Simulation summary

crystal  case  method  remark  result
amorphous GaZnO_x (Ga/Zn = 1/2)  O atom (bonded to 2 Ga and 1 Zn at 1.84 to 1.95 Å) (the higher in coupling of 2 such), pristine, quenched model 4  DFT (r2SCAN)  such values missed their lab check; a learned potential made the glass  ¹⁷O quadrupole coupling constant (C_Q) 6.28 MHz; ηQ 0.48
amorphous InGaO_x (In/Ga = 1/2)  O atom (bonded to 2 In and 1 Ga; 3.06 Å from the defect) at an O vacancy (charge 0; the missing O was bonded to 3 Ga; nearest metals Ga at 1.6 Å, Ga at 1.7 Å, Ga at 2.3 Å, Ga at 2.9 Å and Ga at 3.1 Å)  LAK on r2SCAN geometries  such values missed their lab check; a learned potential made the glass  ¹⁷O quadrupole coupling constant (C_Q) 2.80 MHz
amorphous 2:3:1 indium-gallium-zinc oxide  O atom (bonded to 4 In; 2.94 Å from the defect) at an O vacancy (charge 0; the missing O was bonded to 3 In; nearest metals In at 1.8 Å, In at 2.0 Å, In at 2.5 Å, Zn at 3.4 Å and Ga at 3.5 Å)  HSE06 on r2SCAN geometries  such values missed their lab check; a learned potential made the glass  ¹⁷O quadrupole coupling constant (C_Q) 4.10 MHz
a-In2O3  O atom (bonded to 4 In; 2.99 Å from the defect) at an O vacancy (charge 0; the missing O was bonded to 4 In; nearest metals In at 2.0 Å, In at 2.1 Å, In at 2.3 Å, In at 2.8 Å and In at 3.4 Å)  HSE06 on r2SCAN geometries  such values missed their lab check; a learned potential made the glass; the structure isn't a minimum in HSE06; it may ionize in a larger cell  ¹⁷O quadrupole coupling constant (C_Q) -2.57 MHz
amorphous InGaO_x (In/Ga = 1/1)  O atom (bonded to 3 In and 1 Ga; 3.17 Å from the defect) at an O vacancy holding one H (charge +1; as H on metal; the missing O was bonded to 2 In and 2 Ga; nearest metals Ga at 1.6 Å, In at 2.2 Å, In at 2.3 Å, Ga at 2.6 Å and Ga at 3.6 Å)  LAK on r2SCAN geometries  such values missed their lab check; a learned potential made the glass  ¹⁷O quadrupole coupling constant (C_Q) 1.73 MHz
amorphous 5:1:3 indium-gallium-zinc oxide  O atom (bonded to 2 In and 2 Zn; 3.07 Å from the defect) at two interstitial H from a split H2 (charge 0; as one H on metal and a hydroxyl; the metals nearest to either H are Zn at 1.7 Å, Zn at 2.0 Å, In at 2.5 Å, In at 2.6 Å and In at 2.6 Å)  HSE06 on r2SCAN geometries  such values missed their lab check; a learned potential made the glass  ¹⁷O quadrupole coupling constant (C_Q) 3.35 MHz
amorphous Ga2O3  O atom (neighbours Ga at 1.83 Å (which has 4 O), Ga at 1.87 Å (4 O), Ga at 1.91 Å (5 O); 3.2 Å from the defect) at an O vacancy (charge +2; the missing O was bonded to 3 Ga; nearest metals Ga at 1.8 Å, Ga at 2.1 Å, Ga at 2.4 Å, Ga at 2.8 Å and Ga at 3.3 Å)  HSE06 on r2SCAN geometries  such values missed their lab check; a learned potential made the glass; the structure isn't a minimum in HSE06; includes a lasting rearrangement of the glass; the sign means little, as η is near 1  ¹⁷O quadrupole coupling constant (C_Q) 4.10 MHz; ηQ 0.90
amorphous 4:1:1 indium-gallium-zinc oxide  O atom (neighbours Ga at 1.83 Å (which has 4 O), In at 2.08 Å (6 O), In at 2.12 Å (5 O); 2.74 Å from the defect) at interstitial H (charge -1; as H on metal; nearest metals Zn at 1.6 Å, In at 2.4 Å, Ga at 2.9 Å, In at 3.0 Å and In at 3.0 Å)  LAK on r2SCAN geometries  such values missed their lab check; a learned potential made the glass; usually not the lowest form at this charge  ¹⁷O quadrupole coupling constant (C_Q) 5.00 MHz; ηQ 0.74
amorphous InZnO_x (In/Zn = 5/1)  O atom (bonded to 3 In; 3.84 Å from the defect) at interstitial H (charge +1; as a hydroxyl; nearest metals In at 2.6 Å, In at 2.7 Å, In at 2.8 Å, In at 2.9 Å and In at 3.0 Å)  HSE06 on r2SCAN geometries  such values missed their lab check; a learned potential made the glass  ¹⁷O quadrupole coupling constant (C_Q) -3.04 MHz
amorphous InGaO_x (In/Ga = 1/5)  O atom (bonded to 1 In and 2 Ga; 2.75 Å from the defect) at an O vacancy (charge +2; the missing O was bonded to 1 In and 2 Ga; nearest metals Ga at 1.9 Å, In at 2.2 Å, Ga at 2.3 Å, Ga at 3.2 Å and Ga at 3.3 Å)  HSE06 on r2SCAN geometries  such values missed their lab check; a learned potential made the glass  ¹⁷O quadrupole coupling constant (C_Q) 5.78 MHz
amorphous 3:2:1 indium-gallium-zinc oxide  O atom (bonded to 2 In and 2 Ga at 1.93 to 2.47 Å), pristine, quenched model 7  DFT (r2SCAN)  such values missed their lab check; a learned potential made the glass  ¹⁷O quadrupole coupling constant (C_Q) -2.55 MHz; ηQ 0.28
amorphous InZnO_x (In/Zn = 2/1)  O atom (bonded to 1 In and 3 Zn; to 2 In and 3 Zn without the defect; 3.33 Å from the defect) at an O vacancy holding two H (charge 0; as two H on metals; the missing O was bonded to 2 In and 2 Zn; nearest metals Zn at 2.1 Å, In at 2.3 Å, In at 2.5 Å, In at 3.0 Å and Zn at 3.3 Å)  HSE06 on r2SCAN geometries  such values missed their lab check; a learned potential made the glass; includes a lasting rearrangement of the glass  ¹⁷O quadrupole coupling constant (C_Q) 2.16 MHz